La₃Zn₂Si₂ (lanthanum zinc silicide) (C2/m, #12) by r2SCAN → 400–700 nm absorption cross section per volume of a sphere in water in the small-particle limit 16 μm²/μm³, 700–1350 nm absorption cross section per volume of a sphere in water in the small-particle limit 6.1 μm²/μm³
Sc4NbN5 (Immm) by r2SCAN → 400–700 nm absorption cross section per volume of a sphere in water in the small-particle limit 20 μm²/μm³, 700–1350 nm absorption cross section per volume of a sphere in water in the small-particle limit 13 μm²/μm³